DFT results

compound; symmetry; case; method; remark; result
Pd8Au3; -; (100) film, about 8 Å thick ({510} on the underlying cubic axes); GGA-PBEsol; -; "lattice constant a 3.922 Å; lattice constant b 10.03 Å; mean distance to the nearest neighbour 2.712 Å; height between the outermost atoms 7.794 Å"
lanthanum palladium gallium silicide LaPdGa2Si; Imm2, orthorhombic; (100)-oriented surface, 4.2 Å film; GGA-PBEsol; -; surface energy 1.31 J/m²
intermetallic Y4AgIn; P4/mmm, tetragonal; Ag-site Pd (Pd(Ag)), 1 in 4; GGA-PBEsol; -; density of states within about 0.4 eV of the Fermi level 1.191 states/eV per atom
ZrMo3Hf2Ta2C4N4; C2/m, monoclinic; -; r²SCAN; -; formation energy -0.85 eV per atom
chalcopyrite-type zinc tin phosphide; -; P-site Br (Br(P)), 1 in 16; r²SCAN; -; substitution energy 1.31 eV
hafnium telluride Hf2Te3; R-3, rhombohedral; (11-20)-oriented surface, 10.3 Å film; vdW-DF-cx; -; work function 4.45 eV
intermetallic LaNiAu2; Cmcm, orthorhombic; -; PBEsol+DMFT; -; computed band gap 0.00 eV
kesterite-type CZTS; -; Sn-site Ag (Ag(Sn)), 1 in 4; rev-vdW-DF2; doubtful: it includes the strain energy of another functional's geometry; substitution energy 1.39 eV